First-principles data

regular Ge-Ge bond near the nitrided GeO₂/Ge(001) interface, Ge side of interface 2, d = 1.1 Å by HSE06 hybrid DFT (remark: one site in one model; one charge is only metastable; its rebonding leaves an atom further out short of a bond; this method missed its lab check) → transition level above valence band of Ge (+1/0) -1.27 eV
germanium vacancy close to the Ge(001)/Al₂O₃ interface, site coordinated to 4 Ge in the Ge layer, 7.6 Å below its upper (001) interface with Al₂O₃ (interface 1) by HSE06 hybrid DFT (remark: one site in one model; one charge is only metastable; not converged with the cell's size; this method missed its lab check) → transition level above valence band of Ge (0/-1) -0.01 eV, transition level below conduction band of Ge (0/-1) 0.68 eV, transition level above valence band of amorphous Al2O3 (0/-1) 2.27 eV, transition level below conduction band of amorphous Al2O3 (0/-1) 3.17 eV
interstitial hydrogen near the interface between HfO₂ and Ge(001), 0.2 Å into the amorphous HfO2 from interface 1, the upper (001) face of Ge against HfO2, bonded to 1 O at charge +1, bonded to 1 O at charge -1 by HISS (remark: one site in one model; a metastable level in HSE06; includes a wider rearrangement of the stack; the H stays a proton, with its electrons on the stack's own atoms; the same calculation in HSE06 missed its lab check) → transition level above valence band of Ge (0/-1) 0.61 eV
interface-near V_Ge in pseudomorphically strained Ge on Si(001), 2.2 Å into Ge from interface 1, 4-fold Ge-coordinated site by TASK (remark: one site in one model; the same calculation in HSE06 missed its lab check) → transition level above valence band of Ge (-1/-2) 0.23 eV